Simulation summary

Calculations on LuCCl in C2/m (compare: mixture) with DFT-PBE yield a DFT-PBE energy gap Eg of 0.00 eV.